DFT results

r²SCAN gives MgSc5Ni3Au3 [Imm2] a DOS within ~0.4 eV of E_F of 0.602 states/eV per atom.
GGA-PBEsol gives ScTiCu4In2 [P4/mmm] (P4/mmm order with 33% unlike pairs) a DOS within ~0.4 eV of E_F of 0.638 states/eV per atom and a configurational energy relative to the ordered P4/mmm structure containing 100% unlike pairs of 165.7 meV per atom.
TASK predicts that Sn3TaTeSe7 [Pm] has a DOS within ~0.4 eV of E_F of 0.260 states/eV per atom.
r²SCAN gives PdNi4Cu4In3 [P3m1] (at 9 GPa) a DOS within ~0.4 eV of E_F of 0.478 states/eV per atom.